Computed values

HSE gives Li_{Hf} in HfO2 (Pca2_1) (remark: the carriers may be the host's own; a charge may not be stable) a q_max (stable charge states) of 3 e. RPBE ΔSCF on r²SCAN+rVV10 geometries predicts that a surface Ti atom (bonded to 8 Si, and to Si of the adsorbate; level with the adsorbate-free surface's top heavy atom; one of 2 alike) beside reacted SiI4 (split into Si (on Si and Ti) and 4 × I (on Ti)) on clean C54 TiSi2(001) surface (surface concentration Γ = 0.64 nm⁻²) (remark: its lab check passed, but had no case like this; the thin slab distorts; the surface is metastable, as it has a lower form; other products may be lower) has a Ti 2p3/2 chemical shift referenced to the substrate's own Ti 2p3/2 line of 0.52 eV.